DFT results

Calculations on Na solute in AuAl₂ intermetallic (Fm3̄m, no. 225) (chemical potentials bounded by the elemental phases or spontaneous vacancy formation, competing compounds not considered) with PBEsol on r2SCAN geometries (remark: the same calculation in r2SCAN missed its lab check) yield an activation energy for Al-vacancy-mediated diffusion at equilibrium under Au-rich conditions, referenced to the most stable site of 1.95 eV and an equilibrium activation energy Q for diffusion via Al vacancies in the Al-rich limit, measured from its lowest-energy site of 2.63 eV.
With optB86b-vdW on r2SCAN geometries, we obtain for Cr solute in RhAl intermetallic (Pm3̄m, no. 221) (chemical potentials bounded by the elemental phases or spontaneous vacancy formation, competing compounds not considered) (remark: the same calculation in r2SCAN missed its lab check) an activation energy for Al-vacancy-mediated diffusion at equilibrium under Rh-rich conditions, referenced to the most stable site of 2.88 eV and an equilibrium activation energy Q for diffusion via Al vacancies in the Al-rich limit, measured from its lowest-energy site of 5.93 eV.
Calculations on Os solute in RuAl intermetallic (Pm3̄m, no. 221) (chemical potentials bounded by the elemental phases or spontaneous vacancy formation, competing compounds not considered) with optB86b-vdW on r2SCAN geometries (remark: the same calculation in r2SCAN missed its lab check; this route is in doubt) yield an activation energy for Al-vacancy-mediated diffusion at equilibrium under Ru-rich conditions, referenced to the most stable site of 6.29 eV and an equilibrium activation energy Q for diffusion via Al vacancies in the Al-rich limit, measured from its lowest-energy site of 10.07 eV.
Calculations on dissolved Ir in NbAl3 (I4/mmm) (rich limits set by the pure elements or spontaneous vacancies, ignoring other compounds) with r2SCAN (remark: this method missed its lab check) yield an activation energy for Al-vacancy-mediated diffusion at equilibrium under Nb-rich conditions, referenced to the most stable site of 3.71 eV and an equilibrium activation energy Q for diffusion via Al vacancies in the Al-rich limit, measured from its lowest-energy site of 5.90 eV.
With RPBE on r2SCAN geometries, we obtain for Re solute in CuAl₂ intermetallic (I4/mcm, no. 140) (chemical potentials bounded by the elemental phases or spontaneous vacancy formation, competing compounds not considered) (remark: the same calculation in r2SCAN missed its lab check) an activation energy for Al-vacancy-mediated diffusion at equilibrium under Cu-rich conditions, referenced to the most stable site of 2.49 eV and an equilibrium activation energy Q for diffusion via Al vacancies in the Al-rich limit, measured from its lowest-energy site of 3.40 eV.
With optB86b-vdW on r2SCAN geometries, we obtain for Si solute in PtAl₂ intermetallic (Fm3̄m, no. 225) (chemical potentials bounded by the elemental phases or spontaneous vacancy formation, competing compounds not considered) (remark: the same calculation in r2SCAN missed its lab check) an activation energy for Al-vacancy-mediated diffusion at equilibrium under Pt-rich conditions, referenced to the most stable site of 2.23 eV and an equilibrium activation energy Q for diffusion via Al vacancies in the Al-rich limit, measured from its lowest-energy site of 4.73 eV.